compound; symmetry; functional; result
orthorhombic NiCo4; Immm; MEAM (force field); lowest optical phonon frequency at Γ (imaginary shown as negative) 126.4 1/cm
tetragonal RuNb8; I4/mmm; DFT-PBEsol; lowest optical phonon frequency at Γ (imaginary shown as negative) 117.5 1/cm
Ba2Ag3Se2S2; I4/mmm; SevenNet-l3i5 (machine-learned potential); lowest optical phonon frequency at Γ (imaginary shown as negative) -39.93 1/cm
trigonal AlBaLiF6; P312; DFT-PBEsol; "lowest optical phonon frequency at Γ (imaginary shown as negative) 70.24 1/cm; mean clamped-ion dielectric constant 2.111; static refractive index n(0) averaged over directions 1.453; double refraction (ne − no) 0.020"
monoclinic In3ScY2Se6; C2/m; PET-OMat-S (machine-learned potential); lowest optical phonon frequency at Γ (imaginary shown as negative) 12.50 1/cm
triclinic AgNb2F12; P-1; rVV10; lowest optical phonon frequency at Γ (imaginary shown as negative) 51.97 1/cm
orthorhombic Bi2Pd5Sr; Immm; DFT-PBEsol; lowest optical phonon frequency at Γ (imaginary shown as negative) -37.38 1/cm
Al5AsSb4; Imm2; DFT-PBEsol; lowest optical phonon frequency at Γ (imaginary shown as negative) 53.65 1/cm
tetragonal Ni3Ta2; P4/nmm; DFT-PBEsol; lowest optical phonon frequency at Γ (imaginary shown as negative) 60.72 1/cm
orthorhombic MgSrBaAs2; Cmc21; DFT-PBEsol; lowest optical phonon frequency at Γ (imaginary shown as negative) 62.67 1/cm
tetragonal GaAu3Mg4; P4/mmm; PET-OMat-S (machine-learned potential); lowest optical phonon frequency at Γ (imaginary shown as negative) 44.45 1/cm
tetragonal MoSc2O6; P42/mnm; MACE-MPA-0 (machine-learned potential); lowest optical phonon frequency at Γ (imaginary shown as negative) 73.42 1/cm